{"compound": "TaNiRhCu", "space_group": "I-4m2, no. 119", "method": "r2SCAN", "mean net atomic charge of Ta from Bader analysis [e]": 1.42, "mean net atomic charge of Ni from Bader analysis [e]": -0.35, "mean net atomic charge of Rh from Bader analysis [e]": -0.88, "mean net atomic charge of Cu from Bader analysis [e]": -0.18}
{"compound": "CuGaF6", "space_group": "C2/m, no. 12", "method": "r²SCAN+rVV10", "mean net atomic charge of Cu from Bader analysis [e]": 1.78, "mean net atomic charge of Ga from Bader analysis [e]": 2.21, "mean net atomic charge of F from Bader analysis [e]": -0.67}
{"compound": "MgMnRhCu", "space_group": "I-4m2, no. 119", "method": "r2SCAN", "mean net atomic charge of Mg from Bader analysis [e]": 1.58, "mean net atomic charge of Mn from Bader analysis [e]": 0.53, "mean net atomic charge of Rh from Bader analysis [e]": -1.51, "mean net atomic charge of Cu from Bader analysis [e]": -0.60}
{"compound": "Y4Co3", "space_group": "P-3", "method": "r2SCAN", "mean net atomic charge of Y from Bader analysis [e]": 1.34, "mean net atomic charge of Co from Bader analysis [e]": -1.79}
{"compound": "YPt2Cu3", "space_group": "P6/mmm, no. 191", "method": "r2SCAN", "mean net atomic charge of Y from Bader analysis [e]": 1.84, "mean net atomic charge of Pt from Bader analysis [e]": -0.95, "mean net atomic charge of Cu from Bader analysis [e]": 0.02}
{"compound": "Sc6O5", "space_group": "C2/m, no. 12", "method": "r2SCAN", "mean net atomic charge of Sc from Bader analysis [e]": 1.34, "mean net atomic charge of O from Bader analysis [e]": -1.60}
{"compound": "La2MgPd", "space_group": "P4/mmm, no. 123", "method": "r2SCAN", "mean net atomic charge of La from Bader analysis [e]": 1.06, "mean net atomic charge of Mg from Bader analysis [e]": -0.46, "mean net atomic charge of Pd from Bader analysis [e]": -1.67}
{"compound": "MoCoSi", "space_group": "P21/m, no. 11", "method": "r2SCAN", "mean net atomic charge of Mo from Bader analysis [e]": 0.60, "mean net atomic charge of Co from Bader analysis [e]": -0.45, "mean net atomic charge of Si from Bader analysis [e]": -0.15}
{"compound": "MnFeAl2", "space_group": "Cmmm, no. 65", "method": "r2SCAN", "mean net atomic charge of Mn from Bader analysis [e]": -0.50, "mean net atomic charge of Fe from Bader analysis [e]": -0.85, "mean net atomic charge of Al from Bader analysis [e]": 0.67}
{"compound": "Na3Y2NpS6", "space_group": "C2/m, no. 12", "method": "r2SCAN", "mean net atomic charge of Na from Bader analysis [e]": 0.87, "mean net atomic charge of Y from Bader analysis [e]": 2.03, "mean net atomic charge of Np from Bader analysis [e]": 1.89, "mean net atomic charge of S from Bader analysis [e]": -1.42}
{"compound": "CuAg9Au2", "space_group": "P-1", "method": "r2SCAN", "mean net atomic charge of Cu from Bader analysis [e]": 0.19, "mean net atomic charge of Ag from Bader analysis [e]": 0.05, "mean net atomic charge of Au from Bader analysis [e]": -0.32}
{"compound": "Mn3SiO4F2", "space_group": "Pnma, no. 62", "method": "r²SCAN+U", "mean net atomic charge of Mn from Bader analysis [e]": 1.59, "mean net atomic charge of Si from Bader analysis [e]": 3.30, "mean net atomic charge of O from Bader analysis [e]": -1.60, "mean net atomic charge of F from Bader analysis [e]": -0.84}
{"compound": "La2MgAl7", "space_group": "P-4m2", "method": "r2SCAN", "mean net atomic charge of La from Bader analysis [e]": 1.32, "mean net atomic charge of Mg from Bader analysis [e]": 1.46, "mean net atomic charge of Al from Bader analysis [e]": -0.59}
{"compound": "Mn2Fe5SiB2", "space_group": "P4/mbm, no. 127", "method": "r2SCAN", "mean net atomic charge of Mn from Bader analysis [e]": 0.76, "mean net atomic charge of Fe from Bader analysis [e]": -0.07, "mean net atomic charge of Si from Bader analysis [e]": 0.11, "mean net atomic charge of B from Bader analysis [e]": -0.64}
{"compound": "Pt3In8Ga", "space_group": "Pm-3m, no. 221", "method": "r2SCAN", "mean net atomic charge of Pt from Bader analysis [e]": -1.33, "mean net atomic charge of In from Bader analysis [e]": 0.57, "mean net atomic charge of Ga from Bader analysis [e]": -0.54}
{"compound": "Ti5B2Bi", "space_group": "I4/mcm", "method": "r2SCAN", "mean net atomic charge of Ti from Bader analysis [e]": 1.12, "mean net atomic charge of B from Bader analysis [e]": -1.89, "mean net atomic charge of Bi from Bader analysis [e]": -1.83}